Simulation summary

Cd2EuSb2 in P-3m1, No. 164; r2SCAN+rVV10; mean Bader atomic volume of europium: 22.2 Å³; mean Bader atomic volume of cadmium: 23.9 Å³; mean Bader atomic volume of antimony: 38.2 Å³
B2Cu2O6Sr in I-42m, No. 121; DFT (r2SCAN); mean Bader atomic volume of strontium: 16.8 Å³; mean Bader atomic volume of copper: 12.5 Å³; mean Bader atomic volume of boron: 1.6 Å³; mean Bader atomic volume of oxygen: 15.0 Å³